DFT results

At the DFT-PBEsol level, wurtzite GaAs (-2% isotropic strain within the (10-10) plane) shows a minimum optical phonon frequency ω_min at the Γ point (imaginary modes negative) of 48.39 cm⁻¹.
At the DFT-PBE level, GaIn3N4 (Pm) shows a cell volume per atom of 15 Å³/atom.
At the DFT-PBE level, PbCl2 (P42/mnm) shows a m_h* (harmonic average over directions) of 1.661 mₑ.
According to DFT (r2SCAN), Cr2SbTe (P-6m2) (+2.4% biaxial strain in the (0001) plane) has a magnetization M of 1.8 μB per atom.
According to GW (G0W0@PBE), ordered Hf0.5Zr0.5S1.5Se0.5 (P3m1) (+1.2% isotropic strain within the (0001) plane) has a calculated band gap E_g of 1.2 eV.
According to DFT-PBEsol, HFeO2 (P-1) (at 4 GPa) has a longest center-to-vertex distance in the H coordination polyhedron of 1.201 angstrom and a relative change in volume ΔV/V_0 of -2.542 %.
According to DFT-PBE, Co6TiSiGe5 (P6mm) (remark: doubtful: it includes the strain energy of another functional's geometry) has a formation enthalpy of -0.3 eV/atom.
According to DFT (LDA), ScPb2SbO6 (Imm2) (-1.6% isotropic strain within the (100) plane) has an electron effective mass of 0.33 mₑ.
At the DFT (LDA) level, ordered Ta0.5Nb0.5Ru3 (P4/mmm) (-1.6% isotropic strain within the (001) plane) shows a lattice parameter a of 3.761 angstrom, a cell length c of 7.781 angstrom, a mass density of 13.28 g/cm^3, a mean distance to the closest neighbouring atom of 2.659 angstrom, a shortest center-to-vertex distance in the Nb coordination polyhedron of 2.659 angstrom and a longest center-to-vertex distance in the Nb coordination polyhedron of 2.705 angstrom.
According to DFT-PBEsol, HfSiSe4 (P-4m2) has a density of states N(E) averaged over approximately E_F ± 0.2 eV of 0.166 states/eV per atom.
According to SevenNet-l3i5+D3(BJ) (machine-learned potential), BaMgOTe (R3m) has a cell volume per atom of 24 Å³/atom.
In experiments on VFe (Pm-3m), the ordered moment is 0.91 μB (for Fe, ordered alloy, average Fe moment). At the revPBE level, CsCl-type VFe shows a density of states N(E) averaged over approximately E_F ± 0.2 eV of 1.177 states/eV per atom, a mean magnitude of the group velocity on the Fermi surface of 3.040 10⁵ m/s, a spin polarization P close to the Fermi level of 57.51 % and a largest on-site spin moment of 1.371 μB.
According to DFT-PBE, Ir3Ni3GeSi2 (P-6) (-2.25% isotropic strain within the (0001) plane) has a density of states N(E) averaged over approximately E_F ± 0.2 eV of 0.550 states/eV per atom, a strain energy of 10.67 meV atom⁻¹ and a mean in-plane stress σ_∥ (positive = tensile) of -6.093 GPa.
According to DFT (r2SCAN), Hf2VCN2 (Imm2) (-4.5% biaxial strain in (010), no Poisson relaxation) (remark: not the ground state; doubtful) has a density of states N(E) averaged over approximately E_F ± 0.2 eV of 0.438 states/eV per atom, a strain energy of 108.7 meV atom⁻¹ and a mean in-plane stress σ_∥ (positive = tensile) of -40.36 GPa.
According to DFT (LDA), In2AlSbAs2 (I-4m2) has a cell volume per atom of 28 Å³/atom.
Experiment gives CdSe (wurtzite, P63mc) at ambient pressure an electron mass of 0.13 m_e (300 K). At the DFT (LDA) level, cadmoselite (CdSe) (pressurized to 6 GPa) shows an electron effective mass of 0.06 mₑ.
According to MACE-MPA-0 (machine-learned potential), Mg2Zn (P-62m) has a total energy with respect to the P-6m2 structure of -7.39 meV atom⁻¹.
At the DFT (r2SCAN) level, cubic perovskite YAlO3 (Pm-3m) shows a calculated band gap E_g of 3.4 eV.
At the HSE06@PBE level, GeSi5C6 (P3m1) shows a calculated minimum direct energy gap of 4.133 eV.
According to PBE+D3(BJ), ScB5N6 (R32) has a lattice parameter a of 4.624 angstrom, a cell length c of 18.47 angstrom, a mass density of 2.667 g/cm^3, a mean distance to the closest neighbouring atom of 1.508 angstrom, a shortest center-to-vertex distance in the N coordination polyhedron of 1.383 angstrom and a longest center-to-vertex distance in the N coordination polyhedron of 1.543 angstrom.
Experiment gives unstrained BaTiO3 (Pm-3m) a band gap of 3.41 eV (thermal gap from high-temperature equilibrium conductivity (above 600 C), conductivity minimum vs PO2). According to GW (G0W0@PBEsol), cubic BaTiO3 (+4.5% strain applied along the [001] axis) has a calculated band gap E_g of 3.0 eV.
According to DFT-PBEsol, BaHfIr6Si4 (P6/mmm) has a formation enthalpy of -0.6 eV/atom.
At the DFT-PBE level, Lu (P63/mmc) shows a minimum optical phonon frequency ω_min at the Γ point (imaginary modes negative) of 69.36 cm⁻¹.
At the DFT (r2SCAN) level, Ti2Ta2NbVC6 (Amm2) (-3% strain applied along the [001] axis) shows a longest center-to-vertex distance in the Ta coordination polyhedron of 2.211 angstrom and a mean strain normal to the load axis of 0.569 %.